Pb2CuPuO8 (C2/m) / r2SCAN / Pu–O nearest-neighbor distance: 1.83 angstrom / Cu–O nearest-neighbor distance: 1.88 angstrom / Pb–O nearest-neighbor distance: 2.14 angstrom
YAgSn2Se4 (P2/m) / r2SCAN+rVV10 / Y–Se nearest-neighbor distance: 2.87 angstrom / Ag–Se nearest-neighbor distance: 2.89 angstrom / Sn–Se nearest-neighbor distance: 2.97 angstrom
PdZr2S4 (Cm) / r2SCAN / Pd–S nearest-neighbor distance: 2.36 angstrom / Zr–S nearest-neighbor distance: 2.51 angstrom
Eu2Cu6P5 (I4/mmm) / r2SCAN / shortest P–P bond length: 2.30 angstrom / Cu–P nearest-neighbor distance: 2.38 angstrom / Eu–P nearest-neighbor distance: 3.04 angstrom